First-principles data

formula; space group; case; functional; remark; formation enthalpy [eV/atom]
monoclinic Ag₃OPSe₃; No. 8; -; LDA; doubtful: it includes the strain energy of another functional's geometry; -0.31
tetragonal AgPd₂Zn; No. 123; optimized from a Cmmm geometry; PET-MAD-S 1.6 (machine-learned potential); -; -0.33